Calculations on a germanium-for-gallium substitution paired with a manganese-for-gallium substitution in wurtzite gallium nitride (space group No. 186) (charge 0, spin 5/2, about C1 symmetry, nucleus: Ga with 4 N at 1.90 to 1.96 Å, 3.18 Å from the atom with the most spin) with r²SCAN on HSE06 geometries yield a ⁶⁹Ga quadrupole coupling constant of -11.7 MHz and a spin density integrated over the atom's Voronoi cell of 0.012 electrons.